Calculated properties

With HSE06, we obtain for Rb2AcBiS4 (P2/m) (at 4 GPa) a lattice constant a of 7.258 Å, a unit-cell parameter b of 4.199 Å, a lattice parameter c of 7.820 Å, a density of 5.386 g/cc and an average nearest-neighbor distance of 2.943 Å.